Q: What does HSE06 give for the (100) surface of CdSbSe2I in C2/m (13.5 Å film)?
A: The conduction band minimum below the vacuum level is 4.55 eV.

Q: What does HSE06 give for Sn substituting for Fe (12-fold site) in Fe5Al8 in I-43m (1 in 10)?
A: The mean density of states in a window of roughly ±0.4 eV centred on EF is 0.237 states/eV per atom, the spin polarisation in the vicinity of the Fermi level is -19.87 %, the total spin magnetic moment of the cell is 16.39 μB and the largest on-site spin moment is 2.538 μB.

Q: What does r2SCAN give for a neutral Mg_Cd center (site 1 of 3) in magnesium cadmium telluride MgCd5Te6 in P2 (24-atom cell)?
A: The theoretical maximum bandgap in the neighbourhood of the Fermi energy is 1.575 eV and the theoretical HOMO-LUMO energy gap ΔEHL is 1.575 eV.

Task: estimate the HSE06 result for the (101) surface plane of lanthanum cobalt antimonide LaCoSb2 in P4/nmm (8.0 Å film) (remark: doubtful: it includes the strain energy of another functional's geometry).
Answer: E_surf 0.77 J/m2

Task: estimate the PBEsol result for ordered CdS0.2Te0.8 in Imm2.
Answer: V/N 32.0 Å3/atom

Task: estimate the r2SCAN result for a neutral N interstitial in CuMn4GaSe8 in I-4m2 (28-atom cell).
Answer: mean density of states in a window of roughly ±0.4 eV centred on EF 0.336 states/eV per atom, spin polarisation in the vicinity of the Fermi level 95.70 %, total spin magnetic moment of the cell 31 μB and largest on-site spin moment 4.133 μB

Task: estimate the PBEsol result for a neutral Ti_La center in lanthanum titanium antimonide LaTiSb2 in P4/nmm (32-atom cell, from the pure elements).
Answer: formation energy 2.88 eV

Task: estimate the TASK result for the (010) surface plane of ordered Sn0.25Si0.25Ge0.5 in Imm2 (13.6 Å film, hydrogen-capped).
Answer: ionization energy 4.18 eV

Task: estimate the r2SCAN result for ordered KNa0.5Li1.5NiO2 in C222.
Answer: formation energy -1.32 eV atom⁻¹

Task: estimate the r2SCAN result for the (001) surface plane of Ni2Al5 intermetallic in C2/c (13.2 Å film) (remark: doubtful: it includes the strain energy of another functional's geometry).
Answer: E_surf 1.74 J/m2

Q: What does PBEsol give for a neutral V_Ga center (next to 2 Ga and 8 Nb) in Nb10Ga3Sn3 intermetallic in P1 (32-atom cell)?
A: The mean density of states in a window of roughly ±0.4 eV centred on EF is 0.682 states/eV per atom.

Task: estimate the HSE06 result for a neutral Mg_Mn center (site 1 of 2) in MgMn2P2O8F2 in P1 (30-atom cell, from the pure elements).
Answer: formation energy -0.87 eV

Q: What does PBEsol give for the (110) surface plane of TiV2 intermetallic in I4/mmm (8.6 Å film)?
A: The work function Φ is 4.69 eV.

Task: estimate the r2SCAN result for a B_N center in hafnium zirconium nitride Hf5Zr2N2 in C2/m (1 in 8).
Answer: mean density of states in a window of roughly ±0.4 eV centred on EF 0.824 states/eV per atom

Q: What does PBEsol give for a neutral Mo-on-W antisite (site 2 of 2) in NbW4MoC6 in P-6m2 (48-atom cell)?
A: The mean density of states in a window of roughly ±0.4 eV centred on EF is 0.279 states/eV per atom.

Task: estimate the HSE06 result for a Ga_Hg center in ordered Cd0.5Hg0.5S0.5Te0.5 in I212121 (1 in 8).
Answer: theoretical maximum bandgap in the neighbourhood of the Fermi energy 0.581 eV and theoretical HOMO-LUMO energy gap ΔEHL 0.000 eV

Q: What does vdW-DF3-opt1 give for the (110) surface plane of RuIrCuAl intermetallic in P4mm (8.1 Å film) (remark: doubtful: it includes the strain energy of another functional's geometry)?
A: The E_surf is 2.28 J/m2.

Task: estimate the HSE06 result for the tantalum vanadium oxide Ta3VO10 in P1.
Answer: theoretical Eg 3.40 eV

Q: What does rVV10 give for an ultrathin sheet of InSb3S2Te4 in P1 (1 layer)?
A: The formation energy is -0.12 eV atom⁻¹.

Q: What does MEAM (force field) give for Co7Pt3 intermetallic in C2/m?
A: The V/N is 12.8 Å3/atom.

Task: estimate the r2SCAN result for a Sb_Ta center (next to 13 Ta and 1 Te) in a sheet of tantalum telluride Ta5Te2 (1 in 20) (remark: doubtful).
Answer: work function Φ 4.08 eV

Q: What does r2SCAN give for the (100) surface plane of barium palladium phosphide BaPd2P4 in I4/mmm (3.4 Å film) (remark: doubtful)?
A: The mean density of states in a window of roughly ±0.2 eV centred on EF is 0.325 states/eV per atom.

Q: What does HSE06 give for a neutral N vacancy (2-fold site) in RbLaSiC4N8 in I-4 (30-atom cell, from the pure elements) (remark: doubtful: it includes the strain energy of another functional's geometry)?
A: The formation energy is 3.29 eV.

Task: estimate the PBEsol result for a neutral Ar_i center in ordered YPt2Ge1.5Si0.5 in P-4m2 (30-atom cell).
Answer: mean density of states in a window of roughly ±0.4 eV centred on EF 0.359 states/eV per atom